Compound  Space group  System  Theory  Remark  Binding energy (positive for attraction) [eV]
Ru  No. 194  interstitial N paired with W substituting for Ru, 96-site supercell, 4.56 Å apart, sharing 1 host neighbour, N beside 6 Ru  r²SCAN  not checked against measurements; may not be converged with the k-mesh  0.011
Cu  No. 225  interstitial N paired with Ir substituting for Cu, 108-site supercell, 1.95 Å apart, sharing 4 host neighbours, N beside 5 Cu  r²SCAN  not checked against measurements; may not be converged with the k-mesh  -0.022
Mo  No. 229  interstitial N paired with Mg substituting for Mo, 108-site supercell, 1.91 Å apart, sharing 4 host neighbours, N beside 5 Mo  r²SCAN  not checked against measurements; the interaction reaches far, so further shells and periodic images may matter  0.715